DFT results

At the ωB97X-D3(BJ) level, gaseous MnS2⁺ (triplet, rearranged, cation of: manganese disulfide) shows a shortest Mn-S distance of 2.237 Å and a S-Mn-S angle of 51 degrees.